Calculated properties

Q: What does r2SCAN meta-GGA give for Ir3Cu in P-6m2, hexagonal?
A: The average volume per atom is 13.7 Å³/atom.

Q: What does DFT-LDA give for AlB2-type NbB2 in P6/mmm, hexagonal (under 6 GPa)?
A: The average volume per atom is 8.7 Å³/atom.